Calculated properties

When β-indium monoselenide is calculated with PBEsol+D3, the m$_e$* is 0.06 m0. When InSe (phase not stated) is measured, the electron mass is 0.143 m_e.